First-principles data

Calculations on BaCuGa$_6$ [P4/mmm] with r2SCAN yield a distance between nearest gallium atoms of 2.57 Å, a closest Cu–Ga contact distance of 2.58 Å and a closest Ba–Ga contact distance of 3.41 Å.
Calculations on Bi$_6$GeTe$_{10}$ [R$\bar{3}$m] with r2SCAN+rVV10 yield a splitting of the top two valence bands of 0.02 eV.